DFT results

crystal & system & functional & remark & nuclear quadrupole interaction constant C_Q(¹¹⁵In) [MHz] & asymmetry η$_Q$ of the quadrupole coupling tensor \\
\hline
amorphous InGaZnO$_4$ cooled from the melt at 270 K/ps & In atom (with a share of the trapped electrons; neighbours O at 2.17, 2.22, 2.28 and 2.42 Å; nearest metal Zn at 2.64 Å; 1.41 Å from the defect) at an O vacancy (charge 0; the missing O was bonded to 2 In and 2 Zn; nearest metals In at 1.4 Å, Zn at 2.0 Å, Zn at 2.0 Å, Zn at 3.3 Å and Ga at 3.3 Å) & r²SCAN & such values missed their lab check, which had only other elements; a learned potential made the glass; the structure isn't a minimum in HSE06; includes a lasting rearrangement of the glass; the sign means little, as η is near 1 & 165 & 0.88 \\